Simulation summary

r2SCAN+rVV10 run on ScPS4 (scandium thiophosphate) (P-1), at T = 300 K finished: median heat-carrier MFP = 34 nm, median v_g of heat-carrying phonons = 2.6 km/s, median phonon lifetime (heat-carrying modes) = 12 ps
r2SCAN run on La4O4Se2S (Amm2), at T = 300 K finished: median heat-carrier MFP = 14 nm, median v_g of heat-carrying phonons = 2.2 km/s, median phonon lifetime (heat-carrying modes) = 7.8 ps